crystal, functional, conduction-band effective mass [mₑ]
rosiaite-type CaO₆Sb₂, DFT-LDA, 0.37